Calculated properties

compound, system, functional, remark, result
the reaction CH2C(O)O* + O* → CHC(O)O* + OH* on Ru(10-15), -, harmonic transition-state theory on rev-vdW-DF2, this method missed its lab check on barriers, "log10 of the forward rate constant in site⁻¹ s⁻¹ at 200 °C and unit coverages -1.3; log10 of the forward rate constant in site⁻¹ s⁻¹ at 300 °C and unit coverages 1.2; log10 of the forward rate constant in site⁻¹ s⁻¹ at 400 °C and unit coverages 3.0; log10 of the reverse rate coefficient in s⁻¹ per surface site at 300 °C, for unit coverages of the reacting species 3.7"
HCOO(ads) → HCO(ads) + O(ads) on the Mo(321) surface, -, harmonic transition-state theory on rev-vdW-DF2, this method missed its lab check on barriers, "200 °C forward rate constant, log10(k/s⁻¹) 9.1; 300 °C forward rate constant, log10(k/s⁻¹) 9.7; 400 °C forward rate constant, log10(k/s⁻¹) 10.1; log10 of the reverse rate coefficient in s⁻¹ per surface site at 300 °C, for unit coverages of the reacting species -1.0"
the reaction CHCHCHCHCHC* → CCHCHCHCHC* + H* on Rh(111), -, harmonic transition-state theory on RPBE//rev-vdW-DF2, -, "200 °C forward rate constant, log10(k/s⁻¹) 10.3; 300 °C forward rate constant, log10(k/s⁻¹) 10.8; 400 °C forward rate constant, log10(k/s⁻¹) 11.2; log10 of the reverse rate coefficient in s⁻¹ per surface site at 300 °C, for unit coverages of the reacting species 8.3"
reaction Ir(MeCp)(chd)* + O* → Ir(cyclo[C(CH2)CHCHCHCH])(chd)* + OH* on Ir(111) precovered with 7.4 O per nm², "1.61 nm² cell, chd: 1,3-cyclohexadiene", harmonic transition-state theory on rev-vdW-DF2, "this method missed its lab check on clean surfaces' barriers; an adsorbed state may be short-lived; may be too fast, as any rise to the separated fragments isn't counted", log10 of the forward rate constant in site⁻¹ s⁻¹ at 200 °C and unit coverages 2.7; log10 of the forward rate constant in site⁻¹ s⁻¹ at 300 °C and unit coverages 4.6; log10 of the forward rate constant in site⁻¹ s⁻¹ at 400 °C and unit coverages 5.9